Simulation summary

Task: estimate the r2SCAN result for Y5Sn2Ge2 in Cmce.
Answer: reflectance (450 nm) 38 %, reflectance (550 nm) 42 %, reflectance (633 nm) 45 % and reflectance (650 nm) 45 %

Task: estimate the r2SCAN result for Hf$_{2}$Co$_{2}$PdAl$_{5}$ in P4/mbm.
Answer: reflectance (450 nm) 47 %, reflectance (550 nm) 56 %, reflectance (633 nm) 59 % and reflectance (650 nm) 60 %

Q: What does r2SCAN give for Gd$_{2}$RuOsP$_{2}$O$_{2}$ in P$\bar{4}$m2?
A: The reflectance (450 nm) is 38 %, the reflectance (550 nm) is 43 %, the reflectance (633 nm) is 44 % and the reflectance (650 nm) is 43 %.

Task: estimate the r2SCAN result for LaNi$_{2}$RhGa$_{4}$ in R$\bar{3}$m.
Answer: reflectance (450 nm) 50 %, reflectance (550 nm) 48 %, reflectance (633 nm) 51 % and reflectance (650 nm) 50 %

Task: estimate the r2SCAN result for Nd3Pt4 in R-3.
Answer: reflectance (450 nm) 49 %, reflectance (550 nm) 51 %, reflectance (633 nm) 55 % and reflectance (650 nm) 55 %

Q: What does r2SCAN give for Rh$_{2}$ZnIn in P4/mmm?
A: The reflectance (450 nm) is 50 %, the reflectance (550 nm) is 53 %, the reflectance (633 nm) is 54 % and the reflectance (650 nm) is 53 %.

Q: What does r2SCAN give for NbAlB in Cmcm?
A: The reflectance (450 nm) is 50 %, the reflectance (550 nm) is 46 %, the reflectance (633 nm) is 42 % and the reflectance (650 nm) is 41 %.

Q: What does r2SCAN give for La$_{2}$AgIn$_{2}$ in C2/m?
A: The reflectance (450 nm) is 45 %, the reflectance (550 nm) is 53 %, the reflectance (633 nm) is 53 % and the reflectance (650 nm) is 53 %.

Task: estimate the r2SCAN result for CrIr in Cmmm.
Answer: reflectance (450 nm) 64 %, reflectance (550 nm) 57 %, reflectance (633 nm) 57 % and reflectance (650 nm) 57 %

Task: estimate the r2SCAN result for MgZr2Al in P4/mmm.
Answer: reflectance (450 nm) 50 %, reflectance (550 nm) 51 %, reflectance (633 nm) 52 % and reflectance (650 nm) 53 %

Task: estimate the r2SCAN result for La$_{4}$N$_{3}$S in R$\bar{3}$m.
Answer: reflectance (450 nm) 25 %, reflectance (550 nm) 21 %, reflectance (633 nm) 14 % and reflectance (650 nm) 13 %

Q: What does r2SCAN give for Rh$_{3}$PtZn$_{4}$ in P4/mmm?
A: The reflectance (450 nm) is 52 %, the reflectance (550 nm) is 54 %, the reflectance (633 nm) is 53 % and the reflectance (650 nm) is 53 %.

Task: estimate the r2SCAN result for NiPdGaAl in F$\bar{4}$3m.
Answer: reflectance (450 nm) 45 %, reflectance (550 nm) 29 %, reflectance (633 nm) 37 % and reflectance (650 nm) 41 %

Task: estimate the r2SCAN result for Ni$_{4}$Rh$_{4}$Zn in I4/mmm.
Answer: reflectance (450 nm) 65 %, reflectance (550 nm) 68 %, reflectance (633 nm) 73 % and reflectance (650 nm) 73 %

Task: estimate the r2SCAN result for Pd$_{6}$In$_{2}$B in Fm$\bar{3}$m.
Answer: reflectance (450 nm) 53 %, reflectance (550 nm) 63 %, reflectance (633 nm) 68 % and reflectance (650 nm) 68 %

Task: estimate the r2SCAN result for NiSiSb in P2$_{1}$/c.
Answer: reflectance (450 nm) 62 %, reflectance (550 nm) 59 %, reflectance (633 nm) 60 % and reflectance (650 nm) 60 %